Calculated properties

According to PBE, Cs6OBr3Cl in R-3c, #167 (remark: doubtful) has a harmonic average of the effective mass of holes over crystal directions of 7.080 mₑ.

According to PBE+D3(BJ), 2H-lead iodide has a harmonic average of the effective mass of holes over crystal directions of 0.685 mₑ.

At the TPSS level, SnSiO4 in I41md, #109 shows a harmonic average of the effective mass of holes over crystal directions of 1.377 mₑ.

According to PBEsol+D3, CsK3Na4Se4 in P-43m has a harmonic average of the effective mass of holes over crystal directions of 2.946 mₑ and a highest Gamma-point phonon wavenumber of the calculated cell of 180.9 1/cm.

According to r²SCAN, Al4GaP5 in I-4, #82 has a harmonic average of the effective mass of holes over crystal directions of 0.335 mₑ.

According to LDA, a sheet of MoSTe has a harmonic average of the effective mass of holes over crystal directions of 4.039 mₑ.

At the PBEsol level, Lu3YO6 in Cm, #8 shows a harmonic average of the effective mass of holes over crystal directions of 0.880 mₑ, a highest Gamma-point phonon wavenumber of the calculated cell of 609.6 1/cm and an energy of mixing ΔE_mix (reference states: Y2O3 and Lu2O3, both in space group P-3m1) of 1.252 meV atom⁻¹.

According to r²SCAN, Y2Sc2AlInN6 in Cm has a harmonic average of the effective mass of holes over crystal directions of 0.523 mₑ and an energy of mixing ΔE_mix (reference states: Y2Sc3InN6 and Y2Al3InN6, both in space group C2/m) of 42.21 meV atom⁻¹.

At the revPBE+D3 level, Sb4S3Te3 in Cm, #8 shows a harmonic average of the effective mass of holes over crystal directions of 0.136 mₑ.

According to PBEsol, Pb3Ni4Hf4Si in P-43m, #215 has a harmonic average of the effective mass of holes over crystal directions of 0.545 mₑ, a highest Gamma-point phonon wavenumber of the calculated cell of 285.1 1/cm and an energy of mixing ΔE_mix (reference states: HfNiSi and HfNiPb, both in space group F-43m) of 30.32 meV atom⁻¹.

At the PBE level, KRbSr2Cl6 in Cmmm (remark: doubtful) shows a harmonic average of the effective mass of holes over crystal directions of 1.868 mₑ.

At the PBE+D3 level, Zn6Te3S2Se in P-4m2, #115 shows a harmonic average of the effective mass of holes over crystal directions of 0.231 mₑ.

According to optB88-vdW, Zn4HgMg3S8 in R3m, #160 has a harmonic average of the effective mass of holes over crystal directions of 0.412 mₑ.

At the PBEsol+D3 level, Ge3Sn2SiN8 in Pm, #6 (remark: doubtful) shows a harmonic average of the effective mass of holes over crystal directions of 1.806 mₑ.

According to r²SCAN, Rb12IClBr10 in C2/m, #12 (remark: doubtful) has a harmonic average of the effective mass of holes over crystal directions of 1.325 mₑ.

At the r2SCAN+rVV10 level, a free-standing 2D crystal of 2H-tungsten ditelluride in P63/mmc, #194 (1L) shows a harmonic average of the effective mass of holes over crystal directions of 0.391 mₑ.

According to PBE, Na3SbSe2S2 in Fmm2, #42 has a harmonic average of the effective mass of holes over crystal directions of 0.842 mₑ, a VRH shear modulus G of 8.03 GPa, a Young's modulus E in the Hill approximation of 20.84 GPa, a highest Gamma-point phonon wavenumber of the calculated cell of 360.8 1/cm, a Voigt-Reuss-Hill Poisson ratio ν_VRH of 0.298 and an aggregate compressional wave velocity VP of 2.903 km s⁻¹.

At the MS2 level, TiSiC2 in R3m, #160 shows a harmonic average of the effective mass of holes over crystal directions of 1.447 mₑ.

At the r²SCAN level, MgPbO2 in P4mm shows a harmonic average of the effective mass of holes over crystal directions of 1.253 mₑ.

According to PBEsol, Hf2SiGeO8 in Immm, #71 has a harmonic average of the effective mass of holes over crystal directions of 1.641 mₑ.

At the rev-vdW-DF2 level, platinum disulfide in P-3m1, #164 shows a harmonic average of the effective mass of holes over crystal directions of 0.758 mₑ.

At the PBE level, K2La2Zr3SnO12 in I4mm (remark: doubtful) shows a harmonic average of the effective mass of holes over crystal directions of 1.394 mₑ.

At the LDA level, BN in P-6m2 (remark: doubtful) shows a harmonic average of the effective mass of holes over crystal directions of 0.891 mₑ.

At the RPBE level, Ga4Al4N2As5P in Cm (remark: doubtful) shows a harmonic average of the effective mass of holes over crystal directions of 0.469 mₑ.

At the PBEsol level, PbSbAsO6 in P-31c, #163 shows a harmonic average of the effective mass of holes over crystal directions of 0.645 mₑ.

At the optB86b-vdW level, Ga2TeSe in P-3m1, #164 shows a harmonic average of the effective mass of holes over crystal directions of 0.116 mₑ.

At the PBEsol level, ZnCdMg2O4 in P4/mmm, #123 (remark: doubtful: the gap is so narrow that the bands may be inverted) shows a harmonic average of the effective mass of holes over crystal directions of 0.655 mₑ.

At the PBE+D3 level, Si3GeAs4O2 in P1 shows a harmonic average of the effective mass of holes over crystal directions of 0.492 mₑ and an energy of mixing ΔE_mix (reference states: Si2As2O and Ge2As2O, both in space group Cmc21) of -3.333 meV atom⁻¹.

According to r²SCAN, Tl4K3CsO4 in P1, #1 has a harmonic average of the effective mass of holes over crystal directions of 1.951 mₑ, a highest Gamma-point phonon wavenumber of the calculated cell of 370.8 1/cm and an energy of mixing ΔE_mix (reference states: KTlO and CsTlO, both in space group C2/m) of 13.65 meV atom⁻¹.

At the PBE+D3(BJ) level, a free-standing 2D crystal of cadmium chloride in R-3m, #166 (2L) (remark: doubtful) shows a harmonic average of the effective mass of holes over crystal directions of 1.157 mₑ.

At the LDA+U level, TiNiO2Br2 in Pmm2, #25 (remark: doubtful) shows a harmonic average of the effective mass of holes over crystal directions of 0.784 mₑ.

According to PBE+D3(BJ), a free-standing 2D crystal of Ga2SeS in P63mc, #186 (3L) has a harmonic average of the effective mass of holes over crystal directions of 3.531 mₑ.